formula, space group, functional, result, experiment
orthorhombic PbPa2MoO8, Cmmm, hybrid DFT (HSE06), calculated direct gap E_g^dir 2.05 eV, -
CuAsOSe, P21, hybrid DFT (HSE06), calculated direct gap E_g^dir 1.70 eV; calculated E_g (with SOC) 1.64 eV, -
triclinic C26H28O4, P-1, hybrid DFT (HSE06), calculated direct gap E_g^dir 3.41 eV; calculated E_g (with SOC) 3.39 eV, -
monoclinic Ra2OAtF, C2/m, hybrid DFT (HSE06), calculated direct gap E_g^dir 3.64 eV; calculated E_g (with SOC) 2.99 eV; calculated smallest direct gap including spin–orbit coupling (SOC) 3.01 eV, -
NaB3O3(OH)4, C2/c, DFT (r2SCAN), calculated direct gap E_g^dir 6.15 eV, -
tetragonal Tl2AgCu2F7, I4/mmm, r2SCAN+U, calculated direct gap E_g^dir 1.98 eV; calculated E_g (with SOC) 1.97 eV, -
tetragonal FrCuBr2, P4_2/m, r2SCAN+rVV10, calculated direct gap E_g^dir 2.05 eV; calculated E_g (with SOC) 2.03 eV; calculated smallest direct gap including spin–orbit coupling (SOC) 2.03 eV, -
orthorhombic Cs2NiFeS4, Fddd, hybrid DFT (HSE06), calculated direct gap E_g^dir 1.65 eV, -
monoclinic KGa2VO6, C2/c, hybrid DFT (HSE06), calculated direct gap E_g^dir 4.61 eV; calculated E_g (with SOC) 4.58 eV, -
triclinic AuGaTe3, P-1, hybrid DFT (HSE06), calculated direct gap E_g^dir 0.42 eV; calculated E_g (with SOC) 0.09 eV; calculated smallest direct gap including spin–orbit coupling (SOC) 0.44 eV, -
orthorhombic NaAuUSe3, Cmcm, hybrid DFT (HSE06), calculated direct gap E_g^dir 1.89 eV, -
orthorhombic MgCdCo2F8, Cmmm, hybrid DFT (HSE06), calculated direct gap E_g^dir 4.54 eV, -
NaInNpBr6, P-31c, hybrid DFT (HSE06), calculated direct gap E_g^dir 1.64 eV, -
SrRuF6, P-1, hybrid DFT (HSE06), calculated direct gap E_g^dir 2.61 eV, -
2H-SnS2, P-3m1, hybrid DFT (HSE06), calculated direct gap E_g^dir 2.74 eV; calculated E_g (with SOC) 2.32 eV; calculated smallest direct gap including spin–orbit coupling (SOC) 2.74 eV, "smallest direct gap = 2.88 eV (CdI2 type, single crystal, forbidden direct transitions, optical absorption), band gap = 2.3 eV (hexagonal)"
Tl4NpO5, I4/m, DFT (r2SCAN), calculated direct gap E_g^dir 1.72 eV; calculated E_g (with SOC) 1.38 eV, -